Computed values

With r2SCAN meta-GGA, we obtain for RuBe4Si (space group F-43m) a shear modulus of 149 GPa and a Young's modulus of 357 GPa.

With r²SCAN+U, we obtain for lithium chromium oxide (LiCrO₂) (space group No. 227) a shear modulus of 92 GPa and a Young's modulus of 229 GPa.

With r2SCAN meta-GGA, we obtain for AuCd-type MoIr a shear modulus of 184 GPa and a Young's modulus of 465 GPa.

With r2SCAN meta-GGA, we obtain for magnesium beryllium selenide (MgBe₃Se₄) (space group No. 121) a shear modulus of 39 GPa and a Young's modulus of 99 GPa.

With r²SCAN+rVV10, we obtain for LuSbTe3 (space group R-3m) a shear modulus of 18 GPa and a Young's modulus of 44 GPa.

With r²SCAN+U+rVV10, we obtain for K₅MnZrNbO₅F₆ (space group No. 75) a shear modulus of 39 GPa and a Young's modulus of 102 GPa.

With r2SCAN meta-GGA, we obtain for potassium strontium phosphide (K₃Sr₂P) (space group No. 164) a shear modulus of 4 GPa and a Young's modulus of 10 GPa.

Calculations on zirconium tantalum carbide (ZrTaC₂) (space group No. 166) with r2SCAN meta-GGA yield a shear modulus of 209 GPa and a Young's modulus of 503 GPa.

Calculations on Hg2AsP3 (space group P21) with r²SCAN+rVV10 yield a shear modulus of 29 GPa and a Young's modulus of 74 GPa.

Calculations on ordered Ga₀.₅Al₀.₅Sb (space group No. 115) with r2SCAN meta-GGA yield a shear modulus of 33 GPa and a Young's modulus of 83 GPa.

Calculations on aluminum phosphide (AlP) (space group No. 45) with r2SCAN meta-GGA yield a shear modulus of 46 GPa and a Young's modulus of 117 GPa.

Calculations on rubidium indium tin germanide (RbInSn₃Ge₂) (space group No. 36) with r2SCAN meta-GGA yield a shear modulus of 28 GPa and a Young's modulus of 69 GPa.

Calculations on CuGa₂AsSe₂ (space group No. 119) with r2SCAN meta-GGA yield a shear modulus of 36 GPa and a Young's modulus of 92 GPa.

Calculations on Na3BiSe3 (space group Pnma) with r²SCAN+rVV10 yield a shear modulus of 10 GPa and a Young's modulus of 26 GPa.

With r2SCAN meta-GGA, we obtain for LiAlGe2Si5As2 (space group C2/m) a shear modulus of 36 GPa and a Young's modulus of 92 GPa.

Calculations on Li2ScZr4Se8 (space group C2/m) with r2SCAN meta-GGA yield a shear modulus of 41 GPa and a Young's modulus of 103 GPa.

With DFT (PBEsol), we obtain for sodium strontium tantalum oxide (NaSrTa₂O₆) (space group No. 148) a shear modulus of 85 GPa and a Young's modulus of 216 GPa.

With r2SCAN meta-GGA, we obtain for lanthanum nickel nitride (La₃Ni₂N₃) (space group No. 139) a shear modulus of 51 GPa and a Young's modulus of 135 GPa.

Calculations on Zr₃Te₄Se₂ (space group No. 12) with r²SCAN+D4 yield a shear modulus of 17 GPa and a Young's modulus of 42 GPa.

With r2SCAN meta-GGA, we obtain for Pd₂Pt₈As₃Se₅ (space group No. 1) a shear modulus of 45 GPa and a Young's modulus of 123 GPa.

With r2SCAN meta-GGA, we obtain for tungsten iron silicide (WFeSi) (space group No. 216) a shear modulus of 136 GPa and a Young's modulus of 347 GPa.

Calculations on BeSiSb₂ (space group No. 122) with r2SCAN meta-GGA yield a shear modulus of 45 GPa and a Young's modulus of 109 GPa.

With r2SCAN meta-GGA, we obtain for beryllium iodide (BeI₂) (space group No. 43) a shear modulus of 5 GPa and a Young's modulus of 12 GPa.

Calculations on Mg2TiB6 (space group P6/mmm) with r2SCAN meta-GGA yield a shear modulus of 154 GPa and a Young's modulus of 359 GPa.

With r²SCAN+D4, we obtain for BiAsO3 (space group P21) a shear modulus of 22 GPa and a Young's modulus of 52 GPa.

Calculations on Ti₃Ta₂V₄WO₂₀ (space group No. 65) with r²SCAN+U yield a shear modulus of 106 GPa and a Young's modulus of 275 GPa.

Calculations on TiW6Re3 (space group P4/nmm) with r2SCAN meta-GGA yield a shear modulus of 164 GPa and a Young's modulus of 419 GPa.

With r2SCAN meta-GGA, we obtain for PtGeIr2S4 (space group Cc) a shear modulus of 82 GPa and a Young's modulus of 210 GPa.

Calculations on potassium vanadium oxide (K₃V₅O₁₄) (space group No. 2) with r²SCAN+rVV10 yield a shear modulus of 8 GPa and a Young's modulus of 21 GPa.

With r2SCAN meta-GGA, we obtain for silver gold tin phosphide (Ag₂AuSn₅P₆) (space group No. 164) a shear modulus of 29 GPa and a Young's modulus of 78 GPa.

Calculations on calcium platinum oxide (CaPt₂O₄) (space group No. 131) with r2SCAN meta-GGA yield a shear modulus of 45 GPa and a Young's modulus of 117 GPa.

With r2SCAN meta-GGA, we obtain for Sc2SnS5 (space group C2/m) a shear modulus of 28 GPa and a Young's modulus of 70 GPa.